Calculated properties

| formula | case | theory | remark | result |
|---|---|---|---|---|
| SiHCH₃* → SiCH₃* + H* on Cu(111) | - | RPBE//rev-vdW-DF2 | not checked against measurements | ΔE of reaction with adsorbates at infinite separation -0.07 eV |
| reaction Al(CH3)2Cl* → Al(CH3)2* + Cl* on Al-terminated θ-CuAl2(001) precovered with 15.7 Al per nm² | 1.46 nm² cell | RPBE//rev-vdW-DF2 | this method puts whole depositions too far uphill; the surface itself rearranges | ΔE of reaction with adsorbates at infinite separation -0.14 eV |
| otherwise uncovered silicon (001) surface with 2×1 periodicity | reaction GaCH3* → Ga* + CH3* (decomposition of an adsorbed fragment; the group's CH3 moves to a surface Si atom that is two bonds from its site) bridging the two atoms of one dimer (Si and Si), 2.36 nm² cell | HSE06-D3(BJ)//r2SCAN+rVV10 | not checked against measurements; the initial surface has a lower form; the surface rearranged as it relaxed | reaction energy, E(products) − E(reactants) -1.24 eV |
| dissociation of adsorbed SiBr<sub>3</sub> into SiBr<sub>2</sub>* and Br* on Si-terminated t-MoSi<sub>2</sub>(112) (tetragonal) | - | RPBE//rev-vdW-DF2 | not checked against measurements | ΔE of reaction with adsorbates at infinite separation -0.25 eV |
| amorphous Al<sub>2</sub>O<sub>3</sub> surface bearing 7.2 OH groups per nm² | reaction [C4H12NSi]* + Mo(cht)(CO)3 → [C4H12NSi]Mo(cht)(CO)2* + CO (Mo(cht)(CO)3 = tricarbonyl(cycloheptatriene)molybdenum) at a full inhibitor layer of bis(dimethylamino)dimethylsilane (bound by SiMe2(NMe2)2 + H* → SiC4H12N* + C2H7N; 1.8 per nm²), less one molecule per cell,, 1.11 nm² cell | optB88-vdW//r2SCAN+rVV10 | not checked against measurements; one patch of a glass that a learned potential made; the slab has a lower form | reaction energy including product desorption, relative to the separated reactants 0.52 eV |
| bare W(110) slab | reaction MoCl5 → MoCl4* + Cl* at a full inhibitor layer of methanethiol (bound by MeSH → CH3S* + ½ H2; 8.1 per nm²), less one molecule per cell,, 1.48 nm² cell | optB88-vdW//r2SCAN+rVV10 | not checked against measurements; a product has no bond to the surface, and might desorb; the reference layer relaxed to a lower form | reaction energy from the separated reactants to the adsorbed products -1.41 eV |
| breakdown of CCHCC already adsorbed on molybdenum (110) into CHC* and C2* | - | rev-vdW-DF2 | not checked against measurements | ΔE of reaction with adsorbates at infinite separation -1.02 eV |
| clean TiN(100) | reaction MoO2Cl2 → MoO2Cl* + Cl* at a full inhibitor layer of HCOOH (bound by HCOOH → CHO2* + ½ H2; 5.6 per nm²), 1.78 nm² cell | r2SCAN+rVV10 | not checked against measurements; other bonds change too; the inhibitors move aside, over an unknown barrier | reaction energy from the separated reactants to the adsorbed products -0.04 eV |